First-principles data

Calculations on a neutral Zr vacancy in Sc2ZrGaN (space group P4/mmm) (30-atom cell) with mBEEF yield an electronic density of states near the Fermi level (within about 0.4 eV) of 0.483 states/eV per atom.
Calculations on Ga at the Zn position (GaZn) in intermetallic CaRhZn (space group C2/m, #12) (1 out of 12) with r2SCAN yield a lattice parameter a of 9.153 angstrom, a b of 5.282 angstrom, a c lattice constant of 5.676 angstrom, a mean dopant–neighbour distance over the 6 closest atoms of 2.625 angstrom and a change in average atomic volume of 0.138 %.
Calculations on Pb at the Ge position (PbGe) (8-fold site) in Ca5Ge3 (calcium germanide) (space group I4/mcm, #140) (1 out of 12) with AM05 yield an electronic density of states near the Fermi level (within about 0.4 eV) of 0.514 states/eV per atom.
Calculations on the (100) surface of Sr2Fe2OSe2F2 (space group I4/mmm) (6.0 Å film) with PBEsol yield a net magnetic moment μ of 0.75 Bohr magnetons per atom.
With r2SCAN+D3(BJ), we obtain for P at the S position (PS) in ordered HfS0.5Se1.5 (space group P2/m, #10) (1 out of 4) a lattice parameter a of 6.082 angstrom, a b of 3.718 angstrom, a c lattice constant of 12.87 angstrom, a mean dopant–neighbour distance over the 3 closest atoms of 2.532 angstrom and a change in average atomic volume of -1.485 %.
With r2SCAN+D4, we obtain for MgCuP (magnesium copper phosphide) (space group F-43m, #216) (remark: doubtful) an electron effective mass m* of 0.44 mₑ.
Calculations on a neutral Li interstitial (Li_{i}) in Ga4NAs3 (space group Amm2, #38) (32 atoms per supercell) with r2SCAN+D3(BJ)-ATM yield an electronic density of states near the Fermi level (within about 0.4 eV) of 0.094 states/eV per atom.
Calculations on intermetallic Cu5Au3In (space group Imm2, #44) with PET-MAD-S 1.6 (machine-learned potential) yield a bulk modulus B of 121 GPa.
With PBEsol, we obtain for Mg substituting for Mn in NbVMn2 (space group P4/mmm) (12.5% Mg) an electronic density of states near the Fermi level (within about 0.4 eV) of 0.683 states/eV per atom.
Calculations on a sheet of V2CS2 (space group P-3m1) (2 layers) with rMS-RPBEl yield a theoretical energy gap of 0.00 eV.
With LDA, we obtain for the (110) face of chalcopyrite Ga0.5Al0.5As (10.0-Å-thick slab) (remark: doubtful: it includes the strain energy of another functional's geometry) a γ_surf of 0.90 J/m².
With r2SCAN+D3(BJ), we obtain for the (001) face of intermetallic Sc2GaSn3 (space group I41/amd, #141) (15.1-Å-thick slab) a WF of 4.11 eV.